DFT results

Compound & Case & Theory & Remark & Core-level Ir 4f7/2 binding energy (from the Fermi level, calibrated to one measured line) [eV] & Core-level Ir 4f7/2 binding-energy shift (relative to the substrate's own line) [eV] \\
\hline
p(2×2)-O/Ir(111) (0.25 ML, fcc hollow) & surface Ir atom (bonded to 9 Ir, and to Cl of the adsorbate; 1.2 Å below the adsorbate-free surface's top heavy atom) beside intact adsorbed SiMe3Cl, coverage 0.98 × 10¹⁴ cm⁻² & PBEsol ΔSCF on r2SCAN+rVV10 geometries & its lab check passed, but had no case like this; at best metastable, as a reacted form is lower & 60.37 & -0.44 \\